First-principles data

| Compound | Symmetry | Case | Functional | Valence band maximum below the vacuum level [eV] |
|---|---|---|---|---|
| BaSe2S | P-421m, #113 | (100) surface plane, 10.6 Å thin film | PBEsol+D3(BJ) | 4.9 |
| PbF3 | Fm-3m, #225 | (001) surface plane, 9.0 Å thin film | r2SCAN | 8.6 |
| Cs2AgRhF6 | Fm-3m | (110) surface, 9.3 Å film | r2SCAN | 5.4 |
| cadmium monoxide | I4/m, #87 | (100) surface plane, 9.0 Å thin film | r2SCAN | 5.1 |
| ordered Hg0.5Zn0.5S | - | (100) surface slab, around 10 Å in thickness, indices relative to the ordered structure's axes, outermost S exchanged for Te | r2SCAN-L | 5.4 |
| PtS2 | Fd-3m | (001) surface, 12.5 Å film | PBEsol | 5.5 |
| SnSi6C | Cm | (010) surface, 5.5 Å film | r2SCAN | 5.0 |
| Al2BP3 | Imm2, #44 | (100) surface plane, 9.0 Å thin film | r2SCAN | 5.7 |